DFT results

WB2O6 [Cm]
functional: r²SCAN
total magnetic moment per atom: 0.0 μB/atom

LaGeAsO6 [P312]
functional: GGA-PBEsol
total magnetic moment per atom: 0.0 μB/atom

BaNi(O2)2 [Immm]
functional: r2SCAN+U+rVV10
total magnetic moment per atom: 0.0 μB/atom

LiI₃ [P4₂/m, tetragonal]
functional: r2SCAN+D4
total magnetic moment per atom: 0.0 μB/atom

AuCN [P6mm, hexagonal]
functional: optB86b-vdW
total magnetic moment per atom: 0.0 μB/atom

CsSnH₃ [Cm, monoclinic]
functional: r2SCAN+rVV10
total magnetic moment per atom: 0.0 μB/atom

Pt₂TiGa [P6₃/mmc, hexagonal]
functional: r2SCAN+rVV10
total magnetic moment per atom: 0.0 μB/atom

Zr5NiBi3 [P63/mcm]
functional: r2SCAN+rVV10
total magnetic moment per atom: 0.0 μB/atom